Simulation summary

With PBEsol on r2SCAN geometries, we obtain for Ge migration by the vacancy mechanism in HfC (space group Fm-3m) (on C's site, paired with a vacancy of C) (remark: not checked against measurements) a solute-vacancy binding energy (positive if they attract) of 0.13 eV.